Calculated properties

Formula; Symmetry; System; Functional; Remark; Result
B4C; Cm; Te on C's site, on the 2a site with 6 B neighbours at a mean 1.74 Å; r2SCAN meta-GGA; -; "dNN(Te–B) at q = +2 1.95 Å; off-center displacement of Te (charge state +2) 0.27 Å; dNN(Te–B) at q = 0 1.99 Å; off-center displacement of Te (charge state 0) 0.37 Å; dNN(Te–B) at q = -2 2.07 Å; off-center displacement of Te (charge state -2) 0.98 Å"
adsorbate-free Cu(110) surface; -; ordered monolayer of the amine C6H7N (R-NH2 → RNH2*, R = phenyl), 4.46 molecules per nm², 2 per cell; optB88-vdW on rev-vdW-DF2 geometries; "not checked against measurements; noisy by about 0.05 eV"; work function of the bare surface 4.76 eV
boron nitride; F-43m; lattice N atom given an initial recoil energy, bonded to 4 B, 184-atom cell at 0 K, kicked about 3° off [111], 68° from pointing at a bonded neighbour, on a line that passes 0.2 Å from the B atom 4.7 Å ahead, one trajectory after a recoil of 32.6 eV; r²SCAN molecular dynamics; -; "PE at 25.94 fs, referenced to the perfect lattice 22.31 eV; PE at 40.53 fs, referenced to the perfect lattice 23.61 eV; PE at 59.74 fs, referenced to the perfect lattice 22.86 eV; PE at 87.04 fs, referenced to the perfect lattice 22.39 eV; PE at 130.66 fs, referenced to the perfect lattice 20.57 eV"
bare (110)-oriented RuAl surface; -; ordered monolayer of the amine C12H27N (R-NH2 → RNH2*, R = dodecyl); BEEF-vdW on rev-vdW-DF2 geometries; "this kind of calculation missed its lab check; r2SCAN+rVV10's magnetism here may be an artefact"; surface coverage that minimizes the energy per molecule (out of 3.19, 3.99 and 5.32) 3.19 molecules/nm²
Ru(10-10) + 2.2 I/nm² (adsorbed on the bare surface); -; reaction 1/2 I2(g) → I(surface), 0.92 nm² cell; r²SCAN+rVV10; "this method missed its lab check; r2SCAN+rVV10's magnetism here may be an artefact"; "average reaction energy from zero to this coverage -2.64 eV; mean differential reaction energy over the coverage step from 1.1 per nm² to this coverage -2.69 eV"
HZO; P21; silver in an interstitial position, an ordered alloy; HSE06 hybrid DFT; "a further charge may be stable; a lower state may be missing; the carriers may be the host's own; this method missed its lab check"; maximum stable charge state, q_max 3 e
O_i near the interfaces of the HfO2/SiO2/Si(110) stack; -; 0.0 Å into the amorphous SiO2 from interface 1, the upper (110) face of Si against SiO2, bonded to 2 Si at charge +2, bonded to 2 Si at charge 0; r2SCAN meta-GGA; "one site in one model; one charge is only metastable; its rebonding leaves an atom further out short of a bond; a charge may be bound only by the small cell; the same calculation in HSE06 missed its lab check"; (+2/0) charge transition level above the Si VBM -0.87 eV
amorphous In-Ga mixed oxide with a molar In-to-Ga ratio of 1:2; -; "In atom (bonded to 5 O; 3.57 Å from the defect) at an O vacancy holding two H (charge +2; as one H on metal and a hydroxyl; the missing O was bonded to 2 Ga; nearest metals Ga at 1.8 Å, Ga at 2.0 Å, Ga at 2.7 Å, In at 3.3 Å and In at 3.5 Å)"; r2SCAN meta-GGA; "such values missed their lab check, which had only other elements; a learned potential made the glass"; "¹¹⁵In nuclear quadrupole coupling constant (C_Q) -244 MHz; EFG tensor asymmetry 0.81"
amorphous Ga-Zn mixed oxide with a molar Ga-to-Zn ratio of 2:1; -; "O atom (bonded to 2 Ga and 2 Zn; 3.00 Å from the defect) at an O vacancy (charge +2; the missing O was bonded to 2 Ga and 1 Zn; nearest metals Ga at 1.9 Å, Ga at 2.0 Å, Zn at 2.0 Å, Zn at 3.2 Å and Ga at 3.3 Å)"; LAK on r²SCAN geometries; "such values missed their lab check; a learned potential made the glass; includes a lasting rearrangement of the glass; the sign means little, as η is near 1"; ¹⁷O quadrupolar coupling constant C_Q 1.93 MHz
tetragonal STO; -; chromium substituting for titanium, charge 0, spin 1, about C1 symmetry, nucleus: O with 1 Ti at 1.90 Å, 1 Cr at 1.99 Å and 3 Sr at 2.68 to 2.77 Å, 1.99 Å from the atom with the most spin; PBEsol on HSE06 geometries; some of the distortion may be the host's own; "a_iso(¹⁷O) 1.75 MHz; uniaxial hyperfine constant b of the oxygen-17 nucleus (A∥ = a + 2b) -1.57 MHz; CQ(¹⁷O) -1.92 MHz; N↑ − N↓ in the atom's Voronoi cell 0.004 electrons"
TiN(100) (clean surface); -; Si atom (bonded to 3 H and Cl, and to N of the surface) of intact adsorbed SiH3Cl, coverage 0.86 per nm²; PBEsol ΔSCF on r²SCAN+rVV10 geometries; "not checked against measurements; at best metastable, as a reacted form is lower"; Si 2p3/2 CLS (reference: Si bonded to 3 H and Cl in SiH3Cl gas, WF of the adsorbate-free surface added) -3.24 eV
gas-phase dissociative ionization e⁻ + Fe(chd)(CO)3 → Fe(chd)(CO)2⁺ + CO + 2 e⁻; -; chd: 1,3-cyclohexadiene; PBE0-D3(BJ)//ωB97X-D3(BJ); "not checked against measurements; the double hybrid and the other functionals disagree"; reaction threshold energy from thermochemistry at 0 K 8.22 eV
6-atom tantalum cluster adsorbed on the α-cristobalite SiO2(101) surface bearing 2.4 trimethylsiloxy and 2.4 OH groups per nm²; -; lowest heaped or upright form; r²SCAN+rVV10; "may include a change of the surface itself; an atom lies within the surface"; "closest Ta···Ta contact within the cluster 2.54 Å; nearest-neighbour distance to surface O 2.11 Å; cluster net charge from Bader analysis 1.43 e; Hirshfeld net spin population N↑ − N↓ of the cluster 0.1 μ_B; cluster–support adhesion energy, E_adh (gas-phase cluster fixed in the adsorbed geometry as reference, positive for binding) 2.68 eV"
clean (001) face of HfO2 in the monoclinic phase; -; "surface Hf atom (bonded to 6 O, and to Cl of the adsorbate; 1.1 Å below the adsorbate-free surface's top heavy atom) beside intact adsorbed TiCl4, coverage 0.95 per nm²"; r²SCAN ΔSCF on r²SCAN+rVV10 geometries; "its lab check passed, but had no case like this; the surface is metastable, as it has a lower form; at best metastable, as a reacted form is lower; less sure for a transition metal in a compound"; "Hf 4f7/2 core-level shift with respect to the substrate line 0.44 eV; initial-state Hf 4f7/2 chemical shift referenced to the substrate signal 0.40 eV; final-state contribution to the Hf 4f7/2 core-level shift relative to the substrate peak 0.04 eV"
S_Se–V_Se complex with the vacancy across the layer in free-standing monolayer 2H-WSe2; -; -; r²SCAN+rVV10; such values missed their lab check; "acceptor ionization energy (0/−) 1.53 eV; Ec − ε(0/−) 0.17 eV; defect level ε(0/-1) with respect to the vacuum level -3.81 eV"
4H-SiC; P63mc; Cl on C's site next to vanadium (V, which isn't a vacancy) on Si's site, 4H polytype, charge +2, spin 1, on the quasi-cubic site of C and the quasi-cubic site of Si, about C3v symmetry, nucleus: Cl with 3 Si at 2.29 Å and 1 V at 2.35 Å, part of the defect, 2.35 Å from the atom with the most spin; r²SCAN on HSE06 geometries; "the isotropic part lacks core polarization; in a test radical the isotropic part was over 25% off the all-electron value"; "a_iso(³⁵Cl) -6.09 MHz; A_aniso(³⁵Cl) (A∥ = A_iso + 2A_aniso) -0.32 MHz"
zircon-type hafnium silicate; -; nitrogen substituting for oxygen adjacent to a silicon-on-hafnium antisite, charge +1; r2SCAN meta-GGA; "such values missed their lab check; the frozen core may make Si's shifts 10 to 20% too large"; "initial-state Si 2p BE shift vs. pristine bulk (one atom, 1.4 Å from defect center) 2.44 eV; initial-state Si 2p BE shift vs. pristine bulk (one atom, 2.2 Å from defect center) 0.40 eV; initial-state Si 2p BE shift vs. pristine bulk (one atom, 3.0 Å from defect center) 0.20 eV; initial-state Si 2p BE shift vs. pristine bulk (one atom, 3.5 Å from defect center) 0.75 eV"
CaMgSi2O6 in the amorphous state; -; one He atom, at one cell's bottleneck, in a ring of 3 Ca, 1 Mg, 2 Si and 6 O atoms, centred 1.56 Å from the nearest atom of the undisturbed glass, closest contact He to O 2.15 Å; rev-vdW-DF2 on r²SCAN+rVV10 geometries; "not checked against measurements; a learned potential made the glass; bonds of the glass change"; "permeation activation energy EP (maximum along the most favorable pathway through the glass, measured from the free gas) 1.00 eV; migration energy Em (deepest site to the peak of the lowest-barrier path across the glass) 1.04 eV"
Cl-doped α-Ga2O3 (space group R-3c), 1.04% Cl on the O sublattice, 6.5×10²⁰ cm⁻³; -; periodic array of neutral dopants, at the undoped r2SCAN lattice, no spin-orbit coupling; r2SCAN meta-GGA; the same calculation in HSE06 missed its lab check; "conductivity effective mass along c (pristine host, rigid-band model, same electron density) 0.385 m0; optical mass tensor component normal to c for undoped host bands rigidly filled to the same electron density 0.368 m0"
gaseous AlMe2Ph; -; name: dimethyl(phenyl)aluminium; binary-encounter-Bethe (BEB) theory on G0W0 levels//ωB97X-D3(BJ); not checked against measurements; electron energy at the ionization cross section maximum 68 eV
diffusion of Mg along the fcc Rh Σ5 (210)[001] symmetric tilt GB; -; -; r2SCAN meta-GGA; this method missed its lab check; ΔE for moving the solute from its most stable bulk Rh site to the segregation site (negative = downhill) -0.43 eV
gaseous SbFCl2; -; name: dichlorofluoroantimony; G0W0@ωB97X-D3(BJ)//ωB97X-D3(BJ); not checked against measurements; "EB of occupied level 2 (numbered from the HOMO, degenerate levels grouped) 11.9 eV; EB of occupied level 3 (numbered from the HOMO, degenerate levels grouped) 12.2 eV; EB of occupied level 4 (numbered from the HOMO, degenerate levels grouped) 12.5 eV; EB of occupied level 5 (numbered from the HOMO, degenerate levels grouped) 13.1 eV; EB of occupied level 6 (numbered from the HOMO, degenerate levels grouped) 13.8 eV; EB of occupied level 7 (numbered from the HOMO, degenerate levels grouped) 15.2 eV"
wurtzite AlN; P63mc; Li on Al's site next to S on N's site, in its lowest form at each charge; HSE06 hybrid DFT; not checked against measurements; "ε(0/-1) − E_VBM at ΔV/V = -1.5% (hydrostatic) 1.304 eV; ε(0/-1) − E_VBM at ΔV/V = +1.5% (hydrostatic) 1.311 eV; (0/-1) charge transition level above the VBM at -2% biaxial strain in the (001) plane 1.396 eV; (0/-1) charge transition level above the VBM at +2% biaxial strain in the (001) plane 1.188 eV; (0/-1) charge transition level above the VBM at -1% strain under uniaxial stress along [100], most favorable defect orientation 1.329 eV; (0/-1) charge transition level above the VBM at +1% strain under uniaxial stress along [100], most favorable defect orientation 1.286 eV"
aqueous reaction Si(OH)3-OH + HF2⁻ (Si–O bond scission); -; 4 further explicit waters, etchant at 1 mol/L, associative path; ωB97M-V/SMD//B3LYP-D4; this method missed its lab check; "free energy of the pre-reaction complex with respect to the isolated reactants at 25 °C 6.9 kJ mol⁻¹; G_rel of the Si–F bond-forming, H-transfer transition state TS1 (25 °C, zero at separated reactants) 48.7 kJ mol⁻¹; ΔG of the first intermediate (adduct) vs. separated reactants at 25 °C 31.6 kJ mol⁻¹; G_rel of intermediate 2 (adduct, 25 °C, reference: reactants at infinite separation) 19.6 kJ mol⁻¹; ΔG(TS3, Si–O cleavage) vs. separated reactants at 25 °C 22.0 kJ mol⁻¹; Gibbs free energy of the product complex relative to the separated reactants at 25 °C -3.7 kJ mol⁻¹"
monoclinic zirconium dioxide; -; chlorine substituting for oxygen adjacent to niobium substituting for zirconium, charge +1, spin 1/2, on the O site with 3 Zr at a mean 2.09 Å, about C1 symmetry, nucleus: Nb with 6 O at 2.03 to 2.20 Å and 1 Cl at 2.37 Å, part of the defect and with the most spin; DD-PBE0 on HSE06 geometries; "transition-metal guests' couplings missed their lab check; the orbital term is left out, and may be large"; anisotropic hyperfine constant b of ⁹³Nb (A∥ = a + 2b) -82.0 MHz
alpha-aluminum oxide; -; nickel substituting for aluminum, charge 0, spin 1/2, about C1 symmetry, nucleus: O with 3 Al at 1.88 to 2.00 Å and 1 Ni at 1.89 Å, 1.89 Å from the atom with the most spin; HSE06 hybrid DFT; -; l = 1 component of the spin population in the atom's PAW sphere -0.035 electrons
polar orthorhombic (Pca21) Hf0.5Zr0.5O2 with Ho on 18.8% of the cation sites and compensating vacancies on 4.69% of the O sites; -; stress-free, one quasi-random Hf13Zr13Ho6O61 cell, single domain, axis 1 the long one and 3 along the polarization as counted from fluorite; r²SCAN+rVV10; "not checked against measurements; the polar phase is strongly distorted; a more distorted form of the stress-free polar phase is lower"; "elastic stiffness C44 49 GPa; elastic stiffness C55 66 GPa; elastic stiffness C66 79 GPa"
intermediate of the gas-phase ligand exchange NiCp(NO) + AlCl3 → NiCl(NO) + AlCpCl2; -; singlet, with both the old and the new bonds; PBE0-D3(BJ)//ωB97X-D3(BJ); "not checked against measurements; spin-contaminated"; 298 K enthalpy referenced to the isolated reactants -46.6 kJ mol⁻¹
gaseous HfCl3(hmds); -; name: (bis(trimethylsilyl)amido)trichlorohafnium; ωB97M-V//ωB97X-D3(BJ); -; "N 2p character of the vertically ionized orbital 54 %; C 2p character of the vertically ionized orbital 26 %; Cl 3p character of the vertically ionized orbital 5 %; Hf 5d character of the vertically ionized orbital 5 %; RMS radius of the orbital vacated by vertical ionization 2.2 Å"
near-interfacial O_i defect in an a-HfO2/a-InGaZnO4 stack; -; 0.8 Å into the amorphous HfO2 from interface 2, bonded to 1 Hf + 1 In + 1 O at charge 0, bonded to 3 Hf + 1 In at charge -2, Fermi level at the VBM of amorphous InGaZnO4, against O2 molecules; HSE06 hybrid DFT; "one site in one model; not converged with the cell's size; not checked against measurements"; defect formation energy in charge state -2 5.23 eV
RhF6 adsorbed on Si-terminated RhSi(011) (MnP type, axes b < a < c) carrying 7.6 preadsorbed I per nm²; -; 1.58 nm² cell; optB88-vdW//rev-vdW-DF2; "the same calculation in rev-vdW-DF2 missed its lab check on clean surfaces; the layer rearranges into a higher form than its reference, and a lower one may exist"; E_ads (negative if bound) -4.63 eV
HF2⁻-mediated Ge–O bond scission in the GeO2 model cluster GeF3-OGe(OH)3 in water; -; 3 further explicit waters, etchant at 1 mol/L, associative path; ωB97M-V/SMD//B3LYP-D4; this method missed its lab check; "overall free-energy barrier ΔG‡ (25 °C, largest climb from the reactants or any earlier minimum, even an off-pathway one) 55.3 kJ mol⁻¹; log10 of the Eyring rate constant per bond (s⁻¹) at 25 °C and 1 M etchant 3.1"